{"compound": "hexagonal intermetallic MgLaSn", "space_group": "No. 194", "system": "v_La^{0} (site 1 of 2), 36-atom cell, chemical potentials of the pure elements", "method": "HSE06", "remark": "doubtful: it includes the strain energy of another functional's geometry", "E_form [eV]": 3.41}
{"compound": "tetragonal intermetallic Ta3Mo5", "space_group": "No. 123", "system": "Ta_Mo^{0} (next to 8 Mo), 32-atom supercell, Ta-rich conditions", "method": "HSE06", "remark": "doubtful: it includes the strain energy of another functional's geometry", "E_form [eV]": -0.52}
{"compound": "monoclinic ordered In0.6Ga0.4P0.4As0.6", "space_group": "No. 8", "system": "In_Ga^{0} (next to 3 As and 1 P), 30-atom cell, chemical potentials of the pure elements", "method": "r2SCAN+D3(BJ)", "E_form [eV]": 0.22}
{"compound": "cubic intermetallic ScTaRuIr", "space_group": "No. 216", "system": "v_Ta^{0}, 32-atom cell, chemical potentials of the pure elements", "method": "r²SCAN", "E_form [eV]": 0.76}
{"compound": "A15 AuZr3", "space_group": "No. 223", "system": "v_Au^{0}, 32-atom supercell, Zr-rich conditions", "method": "PBEsol", "E_form [eV]": 2.74}
{"compound": "Pb3SnSeTe3", "space_group": "Pmm2", "system": "neutral Te interstitial, 32-atom cell, from the pure elements", "method": "MS2", "remark": "doubtful: it includes the strain energy of another functional's geometry", "E_form [eV]": 0.99}
{"compound": "Sc3RuCoGa4", "space_group": "P3", "system": "neutral Sc vacancy, 27-atom cell, from the pure elements", "method": "PET-OMat-S (machine-learned potential)", "E_form [eV]": 3.00}
{"compound": "trigonal intermetallic Zr3CoAl3Sn2", "space_group": "No. 157", "system": "v_Al^{0}, 27-atom cell, chemical potentials of the pure elements", "method": "PBEsol", "E_form [eV]": 1.95}
{"compound": "monoclinic Zn3Hg3SeTe5", "space_group": "No. 6", "system": "v_Hg^{0} (site 2 of 3), 24-atom cell, chemical potentials of the pure elements", "method": "r2SCAN+D3(BJ)-ATM+SOC", "E_form [eV]": 1.50}
{"compound": "orthorhombic In4Ga3Sb7 (indium gallium antimonide)", "space_group": "No. 44", "system": "v_Ga^{0} (site 3 of 3), 28-atom cell, chemical potentials of the pure elements", "method": "r²SCAN", "E_form [eV]": 2.52}
{"compound": "GeSb2Te4", "space_group": "R-3m", "system": "neutral Ge-on-Sb antisite, 28-atom cell, from the pure elements", "method": "SevenNet-l3i5 (machine-learned potential)", "E_form [eV]": 0.08}
{"compound": "tetragonal intermetallic Ca2ScPt4Al3", "space_group": "No. 115", "system": "v_Al^{0} (8-fold site), 30-atom cell, chemical potentials of the pure elements", "method": "r²SCAN", "E_form [eV]": 2.22}
{"compound": "triclinic TaHfSe2Te2", "space_group": "No. 2", "system": "v_Te^{0} (next to 1 Hf and 2 Ta), 24-atom cell, chemical potentials of the pure elements", "method": "r²SCAN", "remark": "doubtful: it includes the strain energy of another functional's geometry", "E_form [eV]": 2.08}
{"compound": "rhombohedral Ga3N2P", "space_group": "No. 146", "system": "v_N^{0} (site 2 of 2), 24-atom cell, chemical potentials of the pure elements", "method": "HSE06", "remark": "doubtful: it includes the strain energy of another functional's geometry", "E_form [eV]": 2.30}
{"compound": "triclinic Ca3Au8Si3 (calcium gold silicide)", "space_group": "No. 2", "system": "Si_Au^{0} (site 4 of 4), 28-atom cell, chemical potentials of the pure elements", "method": "r²SCAN", "remark": "doubtful: it includes the strain energy of another functional's geometry", "E_form [eV]": 0.98}
{"compound": "trigonal WNbS2Se2", "space_group": "No. 156", "system": "v_Nb^{0} (next to 6 Se), 48-atom cell, chemical potentials of the pure elements", "method": "r²SCAN", "remark": "doubtful: it includes the strain energy of another functional's geometry", "E_form [eV]": 3.96}
{"compound": "tetragonal intermetallic LaY14Zr", "space_group": "No. 123", "system": "La_Y^{0} (site 3 of 5), 32-atom cell, chemical potentials of the pure elements", "method": "PBEsol", "E_form [eV]": 0.03}
{"compound": "tetragonal intermetallic SrAg6Sn2", "space_group": "No. 123", "system": "v_Sn^{0}, 36-atom cell, chemical potentials of the pure elements", "method": "PET-OMAD-S (machine-learned potential)", "E_form [eV]": 1.20}
{"compound": "orthorhombic ordered In0.5Ga0.5As", "space_group": "No. 26", "system": "v_As^{0} (site 2 of 2), 32-atom cell, chemical potentials of the pure elements", "method": "MACE-MPA-0 (machine-learned potential)", "E_form [eV]": 2.16}
{"compound": "monoclinic MgSc6HfN8 (magnesium scandium hafnium nitride)", "space_group": "No. 12", "system": "v_Sc^{0} (site 1 of 3), 48-atom cell, chemical potentials of the pure elements", "method": "PBEsol", "E_form [eV]": 9.29}
{"compound": "tetragonal intermetallic HfZr12Al3", "space_group": "No. 123", "system": "v_Zr^{0} (site 2 of 5), 32-atom cell, chemical potentials of the pure elements", "method": "r²SCAN", "E_form [eV]": 1.98}
{"compound": "CoPtSe4", "system": "neutral Se-on-Co antisite in a sheet, 36-atom cell, from the pure elements", "method": "HSE06", "remark": "doubtful: it includes the strain energy of another functional's geometry", "E_form [eV]": 1.17}
{"compound": "rhombohedral HfGe4SiN8", "space_group": "No. 160", "system": "v_N^{0} (next to 1 Si), 28-atom cell, chemical potentials of the pure elements", "method": "revTPSS", "remark": "doubtful: it includes the strain energy of another functional's geometry", "E_form [eV]": 2.20}
{"compound": "Fe2Te3Se", "space_group": "Pm", "system": "neutral Se-on-Te antisite (site 2 of 3), 24-atom cell, from the pure elements", "method": "HSE06", "E_form [eV]": -0.31}